DFT results

Compound, Space group, Case, Theory, Remark, Result
Al1 In5 Sr2, #123, -, "r2SCAN, from the optical spectrum", -, Drude plasma energy ħω_p 6.35 eV
antimony telluride iodide, #12, -, HSE06 hybrid DFT, -, calculated direct gap E_g^dir 1.54 eV
Al1 Cu2 Ru1 Si1, #129, -, r2SCAN meta-GGA, -, ρ 7.66 g cm⁻³; energy relative to the most stable decomposition products 39 meV/atom; energy of cohesion 4.86 eV atom⁻¹; N(E_F) 0.22 per eV per atom
B4 Hf4 Sn3, #160, -, r2SCAN meta-GGA, -, magnetic moment 0.00 μB per atom
F3 Hg1 Sb1, #160, -, r2SCAN with spin-orbit coupling, -, "uniaxial spin fraction at the CB edge (r2SCAN) 100 %; r2SCAN spin splitting at the conduction band minimum 49 meV; spin splitting at the top of the valence band with the r2SCAN meta-GGA 0.000 meV; α_R (CBM, r2SCAN) 0.58 eV Å; Rashba parameter at the VBM (r2SCAN) 0.01 eV Å"
Br1 Cl3 Li4, #221, -, DFT-LDA, -, inverse absorption coefficient α⁻¹ at 30.4 nm from time-dependent density functional theory 308.4 nm; inverse absorption coefficient α⁻¹ at 58.4 nm from time-dependent density functional theory 11.2 nm; 30.4 nm reflectivity calculated with time-dependent DFT 0.26 %; 58.4 nm reflectivity calculated with time-dependent DFT 10.9 %; ratio of the absorption depth at 30.4 nm to that at 58.4 nm 27.4
Be1 Ge1 Os1, #107, -, r2SCAN meta-GGA, -, E_form -0.19 eV atom⁻¹
K3NbWO7, Cmc21, -, DD-r2SCANH with spin-orbit coupling, -, calculated E_gap 4.14 eV
Dy1 N2 W1, #12, -, "PET-OMat, Reuss's bound at 300 K (on a structure that the potential relaxed and DFT didn't)", -, Reuss bulk modulus at 300 K from a machine-learning interatomic potential 224 GPa
As1 Nb1 Se1, #71, -, r2SCAN meta-GGA, -, ρ 7.17 g cm⁻³; energy relative to the most stable decomposition products 99 meV/atom; energy of cohesion 4.65 eV atom⁻¹; N(E_F) 0.51 per eV per atom
Na1 Sb1 Te2, #194, -, r2SCAN meta-GGA, without LO-TO splitting, highest phonon wavenumber at q = 0 (without LO–TO splitting) 172 cm-1
La1 N2 Re1, #123, -, r2SCAN meta-GGA, -, magnetic moment 0.00 μB per atom
O9 Sb2 Si3, #176, -, r2SCAN+rVV10, -, magnetic moment 0.00 μB per atom
Ca3 S4 Sn1, #47, -, HSE06 hybrid DFT, -, E_form -1.82 eV atom⁻¹
Ca1 Pd2 Sn2, #115, -, DFT (PBEsol), -, magnetic moment 0.00 μB per atom
lead pyrotantalate, #46, -, HSE06 hybrid DFT, -, E_form -2.32 eV atom⁻¹
Hf2 In1 N3, #166, -, r2SCAN+rVV10, -, photon-energy span of the optically clear window above the lowest-lying plasmon mode 0.27 eV; width of the hyperbolic energy window 0.00 eV; chroma 9; lightness index L* 62; a* 8; color coordinate b* 2
As1 O4 Sb1, #11, window: 700 1400, DFT (PBEsol), -, phonon frequency ω of the strongest Raman-active mode with 700 < ω < 1400 cm⁻¹ 842 cm-1; scattering efficiency S of the strongest band at Raman shifts from 700 to 1400 cm⁻¹ 1444.2 10⁻⁹ per cm and steradian; total Raman scattering efficiency in the 700–1400 cm⁻¹ range (excluding LO modes) 1555.3 10⁻⁹ per cm and steradian; area of the most intense Raman band in the 700–1400 cm⁻¹ range as a percentage of the full-spectrum area 41 %; highest Γ-point phonon frequency without LO–TO splitting 850 cm-1
Br4 Ca1 Pb1 Sb2, #11, -, r2SCAN+rVV10, -, ρ 4.91 g cm⁻³; energy relative to the most stable decomposition products 47 meV/atom; energy of cohesion 3.31 eV atom⁻¹
Lu1 Sc3 Sn3, #161, -, r2SCAN meta-GGA, -, volume per atom 24.6 Å3/atom
Au1 K1 Te1, #51, -, HSE06 hybrid DFT, -, calculated direct gap E_g^dir 1.25 eV
B2 Pr1 Pt6, #191, -, r2SCAN+rVV10, 4f moments left out, magnetic moment 0.00 μB per atom
elpasolite K₂LiAlH₆, -, -, r2SCAN meta-GGA, -, magnetic moment 0.00 μB per atom
SnClF, Pnma, -, HSE06 hybrid DFT, -, calculated direct gap E_g^dir 4.28 eV; calculated E_g (with SOC) 4.20 eV
C1 Ge1 Nb3, #63, -, DFT (PBEsol), -, volume per atom 14.5 Å3/atom
Ba3Hf3GeS10, P-1, -, r2SCAN+rVV10, without LO-TO splitting, highest phonon wavenumber at q = 0 (without LO–TO splitting) 446 cm-1
CdGa2Ge2Te2Br2, R-3m, -, G₀W₀@r2SCAN (with r2SCAN's spin-orbit coupling added), -, minimum vertical band gap from one-shot GW with spin-orbit coupling 1.46 eV; calculated G₀W₀+SOC gap difference E_g(direct) − E_g(fundamental) 0.00 eV
Cl1 I1 N2 Zr2, #160, -, r2SCAN+rVV10, -, magnetic moment 0.00 μB per atom
ilmenite-type sodium metaniobate, #148, -, r2SCAN meta-GGA, -, magnetic moment 0.00 μB per atom
Te1 W1, #176, -, "r2SCAN+rVV10, from the optical spectrum", -, Drude plasma energy ħω_p 1.25 eV
Ge1 Na3 Ni1 Sr1, #129, -, DFT (PBEsol), -, volume per atom 29.2 Å3/atom
H1 O2 Sc1 Sr1, #123, -, r2SCAN meta-GGA, -, calculated E_gap 2.89 eV